Simulation summary

Crystal & Space group & Case & Theory & Result \\
\hline
Pd8B2As & C2/m & - & r2SCAN meta-GGA & mean Bader charge on palladium atoms -0.11 e; mean Bader charge on boron atoms 0.38 e; mean Bader charge on arsenic atoms 0.09 e \\
Co2RhSe6 & C2/m & - & r2SCAN meta-GGA & net magnetic moment μ 0.00 μB per atom \\
CrIr3 & Pmmn & - & r2SCAN meta-GGA & density of states at the Fermi level 0.89 per eV per atom \\
CaAgIn2 & Cmcm & - & r2SCAN meta-GGA & imaginary part of the interband dielectric function at 0.5 eV 50; imaginary part of the interband dielectric function at 0.75 eV 43; imaginary part of the interband dielectric function at 1 eV 36; imaginary part of the interband dielectric function at 1.25 eV 34; imaginary part of the interband dielectric function at 1.5 eV 27; imaginary part of the interband dielectric function at 2 eV 22 \\
MgRhPdCu & F-43m & - & r2SCAN meta-GGA & density of states at the Fermi level 0.80 per eV per atom \\
LaHfSbO6 & P-31c & 121Sb Mössbauer spectrum & r2SCAN meta-GGA & isomer shift at Sb nuclei (InSb standard) 8.22 mm/s; Sb quadrupole coupling constant -0.78 mm/s; principal component of the electric field gradient at the antimony site 1.78 ×10²¹ V/m²; Sb quadrupolar asymmetry parameter η_Q 0.00 \\
Pd6As2Se & C2/m & - & r2SCAN meta-GGA & 4d-projected electron count per Pd site in the occupied bands 9.2; occupied Pd 4d band center relative to the Fermi level -3.05 eV; 4s-projected electron count per As site in the occupied bands 1.6; occupied As 4s band center relative to the Fermi level -12.02 eV; 4p-projected electron count per As site in the occupied bands 3.3; occupied As 4p band center relative to the Fermi level -5.02 eV \\
SrPtSnGe2 & I4mm & - & r2SCAN meta-GGA & volume-normalized absorption cross section of a small nanosphere in water (400–700 nm) 16 μm²/μm³; volume-normalized absorption cross section of a small nanosphere in water (700–1350 nm) 5.9 μm²/μm³ \\
Ca5Ge2P & Pbam & - & r2SCAN meta-GGA & volume-normalized absorption cross section of a small nanosphere in water (400–700 nm) 17 μm²/μm³; volume-normalized absorption cross section of a small nanosphere in water (700–1350 nm) 7.5 μm²/μm³ \\
Cs2TlPuBr6 & Pmmn & - & r²SCAN+U & net magnetic moment μ 0.50 μB per atom \\
La3Y2Sn3 & P63/mcm & 119Sn Mössbauer spectrum & r2SCAN meta-GGA & δ_IS (Sn, rel. to CaSnO3 or SnO2) 1.84 mm/s; Sn Mössbauer ΔE_Q -0.80 mm/s; principal component of the electric field gradient at the tin site 8.82 ×10²¹ V/m²; Sn quadrupolar asymmetry parameter η_Q 0.77 \\
β-Ba(OH)2 & - & - & r2SCAN meta-GGA & elastic tensor component C44 18.0 GPa; elastic tensor component C55 23.6 GPa; elastic tensor component C66 23.7 GPa; elastic tensor component C15 -8.8 GPa; elastic tensor component C25 -1.1 GPa; elastic tensor component C35 -3.5 GPa \\
LiAgUCl6 & P-31c & - & r²SCAN+U & mean Bader charge on lithium atoms 0.92 e; mean Bader charge on silver atoms 0.68 e; mean Bader charge on uranium atoms 2.43 e; mean Bader charge on chlorine atoms -0.67 e \\
Ba2ScNpS6 & P2_1/c & Mössbauer hyperfine parameters of 237Np & r²SCAN+rVV10 & isomer shift at Np nuclei (NpAl2 standard) -22 mm/s \\
Cs5BiO & Immm & - & r²SCAN+rVV10 & elastic tensor component C11 23.9 GPa; elastic tensor component C12 6.3 GPa; elastic tensor component C13 9.5 GPa; elastic tensor component C22 32.4 GPa; elastic tensor component C23 2.5 GPa; elastic tensor component C33 14.3 GPa \\
Th2RuSe & R-3m & - & r²SCAN+rVV10 & mean Bader charge on thorium atoms 1.66 e; mean Bader charge on ruthenium atoms -1.98 e; mean Bader charge on selenium atoms -1.33 e \\
Ca2Cu3AuAs4 & P-4m2 & - & r2SCAN meta-GGA & mean Bader charge on calcium atoms 1.46 e; mean Bader charge on copper atoms 0.07 e; mean Bader charge on gold atoms -0.51 e; mean Bader charge on arsenic atoms -0.65 e \\
LaSeF & Pnma & - & r²SCAN+rVV10 & ΔE_f -3.27 eV/atom \\
KNp2Cl8 & P-1 & 237Np Mössbauer spectrum & r2SCAN meta-GGA & isomer shift at Np nuclei (NpAl2 standard) 15 mm/s \\
BaCaLaSbO6 & P-1 & - & r2SCAN meta-GGA & volume 15.2 Å^3/atom \\
Sc4Mg3In2 & P-3m1 & - & r2SCAN meta-GGA & ΔE_f -0.28 eV/atom \\
YNi4CuSn2 & R-3m & - & r2SCAN meta-GGA & ΔE_f -0.25 eV/atom \\
Ca3(BO3)2 & P-1 & - & r2SCAN meta-GGA & 2p-projected electron count per B site in the occupied bands 1.0; centre of gravity of the occupied B 2p states with respect to the top of the valence band -4.46 eV; 2p-projected electron count per O site in the occupied bands 5.1; centre of gravity of the occupied O 2p states with respect to the top of the valence band -2.72 eV \\
KMnP2Se7 & P1 & - & r²SCAN+rVV10 & density of states at the Fermi level 0.094 per eV per atom \\
K4La3PuTe8 & R-3m & - & r²SCAN+rVV10 & 3p-projected electron count per K site in the occupied bands 6.0; centre of gravity of the occupied K 3p states with respect to the top of the valence band -13.75 eV; 5d-projected electron count per La site in the occupied bands 1.8; 4f-projected electron count per La site in the occupied bands 0.2; centre of gravity of the occupied La 4f states with respect to the top of the valence band -1.09 eV; 6d-projected electron count per Pu site in the occupied bands 2.1 \\
MnFeRhSi & F-43m & - & r2SCAN meta-GGA & imaginary part of the interband dielectric function at 0.5 eV 72; imaginary part of the interband dielectric function at 0.75 eV 48; imaginary part of the interband dielectric function at 1 eV 32; imaginary part of the interband dielectric function at 1.25 eV 25; imaginary part of the interband dielectric function at 1.5 eV 22; imaginary part of the interband dielectric function at 2 eV 19 \\
Ti4Fe7Ge6 & Im-3m & - & r2SCAN meta-GGA & incompressibility 126 GPa \\
GdPt2Si2 & P4/nmm & - & r2SCAN meta-GGA & mean Bader charge on gadolinium atoms 1.69 e; mean Bader charge on platinum atoms -1.79 e; mean Bader charge on silicon atoms 0.94 e \\
Zr9Nb4O3 & P63/mmc & - & r2SCAN meta-GGA & 4d-projected electron count per Zr site in the occupied bands 2.9; occupied Zr 4d band center relative to the Fermi level -1.70 eV; 4d-projected electron count per Nb site in the occupied bands 4.3; occupied Nb 4d band center relative to the Fermi level -1.65 eV; 2p-projected electron count per O site in the occupied bands 4.9; occupied O 2p band center relative to the Fermi level -6.76 eV \\
Zr3FeC & Cmcm & - & r2SCAN meta-GGA & first-neighbor distance r(Zr–C) 2.31 Å; first-neighbor distance r(Zr–Fe) 2.70 Å \\
UAs2 & P4/nmm & - & r2SCAN meta-GGA & resistivity–mean free path product along the worst axis 136 ×10⁻¹⁶ Ω m² \\
ordered Ge0.4375Si0.5625 & P1 & - & HSE06 hybrid DFT & calculated direct gap E_g^dir 1.10 eV; calculated E_g^SOC 0.99 eV \\